Ag1 Al1 Ba2 O4 (space group P4/mmm) by LMBJ => mean electron effective mass 0.65 electron masses